Calculated properties

Formula; Space group; System; experimental value; Method; Remark; Result
delafossite LaCuO2; R-3m; (11-20) surface, 9.6 Å film; -; r2SCAN meta-GGA; -; ionization potential (IP) 3.48 eV
trigonal ordered Ge0.75Si0.25; P3m1; (11-20) surface plane, hydrogen-terminated film, 8.0 Å thick; -; GGA-PBE; -; calculated electronic band gap 1.40 eV
rhombohedral ordered AlP0.5Sb0.5; R3m; neutral Sb-on-Al antisite (next to 3 P and 1 Sb), supercell size: 28 atoms; -; GGA-PBE; -; "calculated largest E_g near the Fermi energy 0.583 eV; calculated energy gap between occupied and unoccupied states 0.583 eV"
hexagonal titanium niobium nitride TiNbN2; P-6m2; -; -; GGA-PBEsol; -; "DOS within ~0.2 eV of E_F 0.607 states/eV per atom; average v_F 2.456 10⁵ m/s; polycrystalline shear modulus in the Voigt-Reuss-Hill approximation 188.3 GPa; aggregate Young's modulus Y (VRH) 468.1 GPa; c11 557.5 GPa; c12 187.2 GPa"
TaNbVN3; R3; Mo substituting for Ta, 1 in 4; -; r2SCAN meta-GGA; -; DOS within ~0.4 eV of E_F 0.118 states/eV per atom
Y2SbNbO8; C2; -; -; GGA-PBEsol; -; calculated electronic band gap 2.61 eV
tetragonal magnesium lanthanum oxide MgLa2O4; I4/mmm; -; -; SevenNet-l3i5 (machine-learned potential); -; volume per atom 13.8 Å³/atom
monoclinic Sn3S2Se4; Cm; nanosheet, 1L nanosheet; -; r2SCAN+D3(BJ); doubtful; E_vac − E_CBM 5.14 eV
rock-salt InN; Fm-3m; (110) surface, 6.6 Å film; InN (phase not stated): band gap 0.7 eV (298 K, low doping, approximate); r2SCAN meta-GGA; -; calculated electronic band gap 0.00 eV
rhombohedral gallium phosphide GaP; R-3m; (11-20) surface plane, slab thickness = 3.9 Å; bulk GaP (phase not stated): band gap 2.24 eV (indirect, approximate); PBE0@PBE; -; calculated electronic band gap 2.06 eV
GeC7; P-43m; neutral Ge vacancy, 64-atom cell; -; GGA-PBE; -; "net spin magnetic moment per cell 2 μ_B; largest atomic spin magnetic moment 0.229 μ_B"
cubic Ti2C; -; (001) surface plane, slab thickness = 8.6 Å; -; GGA-PBE; -; surface energy 1.92 J m-2
yttrium scandium indium nitride YScInN3; -; (110)-cut slab, thickness ≈ 10 Å; -; LAK; -; ionization potential (IP) 3.93 eV
FePd; P63/mmc; -; -; GGA-PBEsol; without LO-TO splitting; ω_max(Γ) 248 cm-1
tetragonal barium manganese antimonide BaMn2Sb2; I4/mmm; La atom occupying a Ba lattice site, 1 out of 5; -; PET-OMat-S (machine-learned potential); doubtful: it relaxed to a cell whose proportions differ from the given one's by over 8%; ΔE_sub 0.19 eV
B2 HgMn; -; neutral Hg-on-Mn antisite, supercell size: 32 atoms; -; GGA-PBE; -; "DOS within ~0.4 eV of E_F 0.615 states/eV per atom; degree of spin polarisation around E_F 2.93 %; net spin magnetic moment per cell 4.188 μ_B; largest atomic spin magnetic moment 3.875 μ_B"
H2Al2SO3; -; neutral vacant O site (site 3 of 3) in a sheet, supercell size: 32 atoms; -; PBE+D3(BJ); doubtful; ionization potential (IP) 3.01 eV
rhombohedral BAlP2; R3m; neutral B-on-Al antisite, 28-atom cell, μ_i = μ_i(pure element); -; PW91; doubtful: it includes the strain energy of another functional's geometry; ΔE_f -0.22 eV
trigonal Ga3PAsSb; P3m1; (11-20) surface plane, slab thickness = 4.1 Å; -; GGA-PBEsol; -; E_vac − E_CBM 3.65 eV
monoclinic Pt-Pd compound PtPd; C2/m; (100) surface plane, slab thickness = 13.7 Å; -; GGA-PBEsol; -; calculated electronic band gap 0.00 eV
hexagonal SnPt; -; (11-20) surface plane, slab thickness = 6.2 Å; -; r2SCAN meta-GGA; -; DOS within ~0.2 eV of E_F 0.380 states/eV per atom
CrPSe4; C2/m; -; -; HSE06 hybrid DFT; -; calculated electronic band gap 0.96 eV
WMoO4; Cmmm; (100) surface, 13.9 Å film; -; GGA-PBEsol; -; work function Φ 5.48 eV
monoclinic W3VGe2Si6; C2/m; (100) surface plane, slab thickness = 3.9 Å; -; GGA-PBEsol; -; "average nearest-neighbor distance ⟨d_NN⟩ 2.468 Å; z_max − z_min of the slab's atomic positions 2.888 Å; shortest interatomic distance 2.379 Å"